DFT results

Calculations on AlGaI$_6$O$_{18}$ (P3, No. 143) with DFT-PBEsol yield an average high-frequency dielectric constant of 4.512, a polarization-averaged long-wavelength refractive index of 2.124 and a birefringence Δn (n$_e$ − n$_o$) of -0.082.
With DFT-PBEsol, we obtain for hafnium zirconate (I4$_1$/a, No. 88) an average high-frequency dielectric constant of 5.365, a polarization-averaged long-wavelength refractive index of 2.316 and a birefringence Δn (n$_e$ − n$_o$) of -0.115.